Calculated properties

At the RPBE+D4 level, Co at the coincidence interface of Mo(110) with two sheets of graphene (one solute atom per 1.12 nm², matched at 16:22 surface cells, rotated by 6.2°, graphene strained by -0.1% and -2.6%) (remark: the same calculation in r2SCAN missed its lab check; an idealized interface, with no sites tried inside the graphene; its dispersion energy is unsure; its electronic state is unsure) shows a Rice-Wang change in the work of separation per solute atom (negative if embrittling) (solute on the graphene fracture surface) of 4.38 eV.

At the rev-vdW-DF2//r2SCAN+rVV10 level, the ligand transfer F* + HCl → Cl* + HF, which hands Cl to a top Sn atom (originally bonded to 5 O and 1 F) on SnO2(110) (rutile, fluorinated, F coverage 9.3 nm⁻²) (A = 1.29 nm² per surface cell) (remark: not checked against measurements; sensitive to the slab's thickness) shows an adsorption energy before reaction (negative if bound) of -0.28 eV, a reaction energy (from the separated reactants to the separated products) of -0.25 eV, a reaction energy (from the separated reactants to the adsorbed products, before desorption) of -0.54 eV and a desorption energy of the gaseous product of 0.29 eV.

At the DFT-PBEsol level, a single Ta adatom on Mg(0001) (remark: the same calculation in r2SCAN+rVV10 missed its lab check on metal adatoms) shows an adsorption energy from the free atom (negative if bound) of -3.308 eV.

According to harmonic transition-state theory on r2SCAN+rVV10//rev-vdW-DF2, HI* → H* + I* on mixed Al/Ir-terminated IrAl(110), I-precovered at 4.9 per nm² (lateral cell area: 1.02 nm²) (remark: the same calculation in rev-vdW-DF2 missed its lab check on clean surfaces' barriers; any barrier to entering the layer is left out) has a log10 of the reaction probability per collision from the gas (300 °C, if the layer doesn't block it) of 0.0.

At the rev-vdW-DF2 level, the band of the Si-O stretch of OH bonded to Hf and Si (mixed with the torsion of OH bonded to Si; 2 modes per cell) at the reacting site before the step Hf-O-H* + TiCl4 → Hf-O-TiCl3* + HCl (earlier: HfCl4 binds at O-H and loses Cl as HCl, then H2O replaces the grafted group's Cl with OH, releasing HCl (three times)) on α-cristobalite SiO2(101) surface with 4.9 single silanol groups per nm² (A_cell = 1.6 nm²) (remark: such values missed their lab check in r2SCAN+rVV10) shows a harmonic wavenumber (intensity-weighted mean) of 821 cm-1.

At the HISS level, a two-Si-coordinated N dangling bond with extra F near the interface of Si3N4 and the polar faces of GaN (a-Si3N4/GaN(0001) Ga-face, interface 1, 2.7 Å into the a-Si3N4) (remark: one site in one model; the site was built around H, so may be tight; a lower structure may be missing; the passivant doesn't stay bonded at the defect; the defect moves or rebonds away from this site; not checked against measurements) shows a passivation reaction energy (negative if exothermic) exchanging atoms with F2 molecules (Fermi level at mid-gap of GaN) of -1.56 eV and a passivation reaction energy (negative if exothermic) from HF, releasing 1/2 H2 (Fermi level at mid-gap of GaN) of 1.48 eV.

According to r2SCAN+rVV10, the reaction W(CO)6 → W(CO)5* + CO* (dissociative adsorption) on clean niobium (110) surface (lateral cell area of 1.23 nm²) (remark: this method missed its lab check on barriers; a higher saddle may lie on the way; a lower path may exist; the saddle covers only a later part of the step; the saddle may be that of another motion) has an activation barrier (from the adsorbed state) of 0.87 eV and a transition-state energy (relative to the separated reactants) of -6.84 eV.

At the rev-vdW-DF2 level, MoBr4 on Mo(110) with 10.7 preadsorbed Si atoms per nm² (lateral cell area: 1.12 nm²) shows a shortest bond from adsorbate Mo to surface Si of 2.50 Å, a shortest bond from adsorbate Mo to surface Mo of 3.43 Å, a shortest bond from adsorbate Br to surface Si of 2.42 Å and a longest Mo-Br bond length within the adsorbate of 2.89 Å.

According to r2SCAN ΔSCF, an In atom (with a share of the trapped electrons; neighbours O at 2.13, 2.13, 2.21 and 2.27 Å; nearest metal In at 2.92 Å; 5.44 Å from the defect) at interstitial H (charge -1; as a hydroxyl; nearest metals In at 2.6 Å, In at 2.7 Å, In at 2.7 Å, In at 2.7 Å and In at 2.9 Å) in glassy In2O3 (remark: not checked against measurements; a learned potential made the glass; it may ionize in a larger cell; metals trap two of the electrons, and in HSE06 such forms are almost never as stable as charge +1; without the cell's charged background, about 0.2 eV higher per unit of positive charge) has a core-level In 3d binding-energy shift (relative to its element's mean in the defect-free film) of -0.56 eV.

At the ωB97X-D3(BJ) level, the gas-phase abstraction IrCl3 + SiCl3 → IrCl2 + SiCl4 shows a reaction entropy at 298 K and 1 bar of -44.6 J/(mol K) and a zero-point contribution to the reaction enthalpy of 2.6 kJ/mol.

According to HSE06 on r2SCAN+rVV10 geometries, monoclinic P21/c Hf0.5Zr0.5O2 co-doped with Mg (6.25%) and W (6.25%) on the cation sublattice (cell and ions relaxed to zero stress, single Hf14Zr14Mg2W2O64 SQS cell) (remark: not checked against measurements) has a theoretical band gap (counting any defect levels) of 3.86 eV.

At the DFT-r2SCAN level, interstitial Ar (Ar_i) diffusion in titanium trialuminide (TiAl3) [I4/mmm, No. 139] (ground state Ar on an Al site with that Al atom ejected, highest saddle for diffusion in the (001) plane, Ar coordinated by 4 Al and 2 Ti, host Al relaxed off lattice sites) (remark: rough, from a coarse k-mesh) shows a relaxation volume of 31.2 Å³.

At the HSE06 on r2SCAN geometries level, P-site-doped AlP (F-43m) with 7.6×10²⁰ Te atoms per cm³ (3.12% of that sublattice) (periodic neutral impurities, r2SCAN lattice of the undoped host, spin-orbit coupling neglected) (remark: this method missed its lab check; the Fermi level is uncertain) shows a Fermi level above the valence band edge of 2.572 eV.

According to DD-PBE0 + transition-state theory with r2SCAN prefactors, oxygen vacancy in amorphous Ga2O3 (180-atom cell, configuration 6) (remark: a learned potential made the glass; not checked against measurements; corrected for the glass's own relaxation) has a log10 of the diffusivity's Arrhenius prefactor in cm²/s (charge +2, 100 to 400 °C) of -0.9.

At the r2SCAN on r2SCAN+rVV10 geometries level, a surface O atom (bonded to 3 Cu, and to Si of the adsorbate; level with the adsorbate-free surface's top heavy atom) beside reacted SiMe3Cl (split into C3H9Si (on Cu and O) and Cl (on Cu)) on bare Cu2O(111) (coverage 0.81 per nm²) (remark: another termination may be more stable; the surface is metastable, as it has a lower form; includes a rearrangement of the slab; other products may be lower) shows a Bader charge of O (ground state) of -1.38 e and a Bader charge of O (with the core hole, counting its charge) of -0.88 e.

According to DFT-HSE06, interstitial C atom in the vicinity of the SiO2/Si3N4 interface (1.3 Å into the amorphous SiO2 from interface 2, bonded to 1 N + 1 O + 1 Si at charge +2, bonded to 1 O + 2 Si at charge -2) (remark: one site in one model; one charge is only metastable; the defect moves or rebonds away from this site; its depth differs with its charge; this method missed its lab check; includes rebonding) has a mass-weighted displacement ΔQ between the charge states (+2/0) of 22.6 amu^½ Å.

According to RPBE//rev-vdW-DF2, the reaction HfBr4(g) + 3/2 SiH3Cl(g) → HfSi(s) + 1/2 SiHCl3(g) + 4 HBr(g) (remark: this method missed its lab check, putting depositions too far uphill) has an electronic reaction energy of 3.90 eV, a reaction free energy with each gas at 1 bar (200 °C) of 2.73 eV, a reaction free energy with each gas at 1 bar (300 °C) of 2.50 eV and a reaction free energy with each gas at 1 bar (400 °C) of 2.28 eV.

According to DFT-r2SCAN, Li/Nb co-doped rocksalt GaN with 4.17% Li and 4.17% Nb on the cation sites (cell and ions relaxed to zero stress, single Ga44Li2Nb2N48 SQS cell) (remark: the same calculation in r2SCAN+rVV10 missed its lab check) has an energy relative to the wurtzite phase of 794.6 meV per formula unit.

According to PBEsol ΔSCF on r2SCAN+rVV10 geometries, a surface Ge atom (bonded to 3 Ge, and to F of the adsorbate; 0.6 Å below the adsorbate-free surface's top heavy atom) beside reacted SF4 (split into F2S (on Ge) and 2 × F (on Ge)) on Ge(100)-p(2×2) (clean, buckled dimers) (0.78 nm⁻² coverage) (remark: its lab check passed, but had no case like this; a 3p hole stands in for the 3d one; other products may be lower) has a core-level Ge 3d5/2 binding energy (from the vacuum level of the adsorbate-free surface, calibrated to one measured line) of 34.52 eV and a core-level Ge 3d5/2 binding-energy shift (relative to the substrate's own line) of 0.69 eV.

At the PW6B95-D3(BJ)//ωB97X-D3(BJ) level, the bimolecular gas-phase exchange W(CH3)6 + Si2H6 → WH(CH3)5 + CH3SiH2SiH3 (remark: not checked against measurements) shows a reaction enthalpy at 298 K of -41.7 kJ/mol.

According to optB88-vdW//rev-vdW-DF2, atomic Cl adsorbed on Si-terminated CoSi2(111) precovered with 1.3 iPr-amd per nm² (1.49 nm² cell, iPr-amd: N,N'-diisopropylacetamidinate) (remark: the same calculation in rev-vdW-DF2 missed its lab check on clean surfaces; the clean surface's cell may differ in width) has a change in adsorption energy from the clean surface (positive if weaker) of -0.25 eV.

At the DFT-HSE06 level, the Zr–Zr complex (Zr_Y–Zr_Y) in cubic yttrium(III) oxide [Ia-3, No. 206] (charge -1, spin 1/2, on the Y site with 6 O at a mean 2.28 Å and the Y site with 6 O at a mean 2.28 Å, about C1 symmetry, nucleus: O with 1 Zr at 2.16 Å and 3 Y at 2.25 to 2.32 Å, 2.16 Å from the atom with the most spin) shows an isotropic ¹⁷O hyperfine coupling a of -6.58 MHz, an axial ¹⁷O hyperfine coupling b (A∥ = a + 2b) of -3.65 MHz, a quadrupole coupling eQVzz/h of ¹⁷O of -0.83 MHz, a field-gradient asymmetry η of 0.62, a net spin on the atom (in its Voronoi cell) of 0.058 electrons and a net s spin on the atom (in its PAW sphere) of 0.001 electrons.

According to binary-encounter-Bethe (BEB) theory on G0W0 levels//ωB97X-D3(BJ), gaseous OsF3 (name: osmium trifluoride) (remark: not checked against measurements) has a peak total electron-impact ionization cross section of 8.82 Å² and an electron energy at the peak of the ionization cross section of 102 eV.

According to r2SCAN+rVV10, a supported Pt cluster (6 atoms) on clean TiO2(110) in the rutile structure (lowest-energy structure found, unreacted with the surface) (remark: this method missed its lab check; depends on the slab's thickness) has a binding energy per atom against isolated adatoms (positive if bound) of 1.78 eV, an energy to detach one atom as an isolated adatom of 2.13 eV, an energy per atom relative to the bulk metal of 1.76 eV, a binding energy per atom against free atoms (positive if bound) of 4.35 eV, an energy to split into adsorbed clusters of 4 and 2 atoms of 2.71 eV and an energy to split into adsorbed clusters of 3 and 3 atoms of 2.71 eV.

According to DFT-r2SCAN, vanadium interstitial in amorphous MoN (largest interstitial voids as initial sites, relaxed, arithmetic mean over sites) (remark: a learned potential made the glass) has a Bader charge of V (at rest) of 1.55 e, a Bader volume of V (at rest) of 8.3 Å³, a magnetic moment of V (at rest) of 0.5 μB and a distance from V to its nearest atom (at rest) of 1.94 Å.

At the binary-encounter-Bethe (BEB) theory on G0W0 levels//ωB97X-D3(BJ) level, gaseous FeCl2 (name: iron dichloride) (remark: not checked against measurements) shows a total electron-impact ionization cross section at 100 eV of 9.89 Å², a total electron-impact ionization cross section at 200 eV of 8.06 Å², a total electron-impact ionization cross section at 500 eV of 4.92 Å² and a total electron-impact ionization cross section at 1000 eV of 3.05 Å².

At the RPBE on rescaled r2SCAN geometries level, F migration by the interstitial mechanism in TiTaN2 [I41/amd] (remark: not checked against measurements; the real crystal is probably full of vacancies, unlike this ideal one) shows a migration barrier for diffusion in three dimensions (without zero-point energy) of 0.90 eV and a migration barrier for diffusion in three dimensions (with zero-point energy from r2SCAN) of 0.90 eV.

According to HSE06-D3(BJ)//r2SCAN+rVV10, the reaction GaCl3(g) → GaCl2* + Cl* (dissociative adsorption; GaCl2 goes to the As atom and Cl to the Ga atom) at the two atoms of one dimer (bare Ga and bare As) on bare GaAs(001)c(4×4)α slab (middle dimer in its block, cell area 1.28 nm²) (remark: not checked against measurements) has an adsorption energy before reaction (negative if bound) of -1.59 eV and a reaction energy (from the separated reactants to the product) of -1.27 eV.

At the DFT-HSE06 level, Cl replacing S (Cl_S) in ordered ZnSe0.25S0.75 [P-43m, No. 215] (ordered alloy, chemical potentials referenced to the elemental phases) (remark: not checked against measurements) shows a formation energy with Fermi level in mid gap of 0.14 eV, a most stable charge with Fermi level in mid gap of 1 e, a formation energy with Fermi level at valence band top (charge +1) of -1.38 eV and a formation energy with Fermi level at valence band top (charge -1) of 4.54 eV.

According to DFT-HSE06, Pt on Al's site in wurtzite AlN [P63mc] (charge -1, spin 1, about Cs symmetry, nucleus: Al with 4 N at 1.85 to 1.90 Å, 3.1 Å from the atom with the most spin, mean of 2 alike) has a quadrupole coupling eQVzz/h of ²⁷Al of -4.74 MHz, a field-gradient asymmetry η of 0.14, a net spin on the atom (in its Voronoi cell) of 0.013 electrons, a net s spin on the atom (in its PAW sphere) of -0.001 electrons, a net p spin on the atom (in its PAW sphere) of -0.001 electrons and a net d spin on the atom (in its PAW sphere) of 0.004 electrons.

According to DFT-HSE06, interstitial Ta in wurtzite GaN [P63mc] (charge +3) has a distance from Ta to N (the 2 nearest N) of 1.96 Å, a distance from Ta to N (the 3rd nearest N) of 2.01 Å, a distance from Ta to N (the 4th nearest N) of 2.33 Å and a distance from Ta to Ga (the nearest Ga) of 2.42 Å.

According to LDA on r2SCAN+rVV10 geometries, an unsupported (011) nanosheet comprising 8 cationic layers of orthorhombic Pbcn-HfO2 (orientation given for a 4.9 × 5.7 × 5.2 Å bulk cell, each surface carrying 3 adsorbed H2O per 38 Å²) (remark: the same calculation in r2SCAN+rVV10 missed its lab check) has a surface energy (mean of both faces, relative to the crystal and free H2O at 0 K) of -0.49 J/m2 and an energy change from the bare film (per H2O taken up, negative if favorable) of -1.872 eV.